crystal  space group  case  functional  remark  E_surf [J/m²]
Rh3Ru  I4/mmm  (100) surface plane, 5.7 Å film  PBEsol  -  3.0
RuLa2Ca  C2/m  (100) surface plane, 6.3 Å film  HSE12  doubtful: it includes the strain energy of another functional's geometry  0.4
Sn2SiGe2  C2/m  (110) surface, 9.7 Å film  HSE06  doubtful: it includes the strain energy of another functional's geometry  0.5
MoHfO4  I41/amd  (110) surface plane, 7.0 Å film  HISS  doubtful: it includes the strain energy of another functional's geometry  1.6
HgAlSCl  P3m1  (11-20) surface, 5.4 Å film  HSE06  -  0.1
ZnSeF  C2  (100) surface, 17.0 Å film  r²SCAN+D3(BJ)-ATM  doubtful: it includes the strain energy of another functional's geometry  0.4
Rb2NaMnF6  I4/mmm  (100) surface, 11.7 Å film  PET-OMat-S (machine-learned potential)  -  0.4
NpSb2  Cmce  (110) surface plane, 4.3 Å film  SOGGA  doubtful: it includes the strain energy of another functional's geometry  0.8
Sc4Pd2NiZn  R-3m  (11-20) surface, 9.2 Å film  HSE06  doubtful: it includes the strain energy of another functional's geometry  1.3
Ga2La5  C2/c  (001) surface plane, 4.3 Å film  r²SCAN  doubtful: it includes the strain energy of another functional's geometry  0.9
InZn5Zr6  Immm  (001) surface plane, 19.6 Å film  r²SCAN+SOC  doubtful: it includes the strain energy of another functional's geometry  1.8
PdTi5  Cmmm  (100) surface plane, 4.4 Å film  MEAM (force field)  -  2.6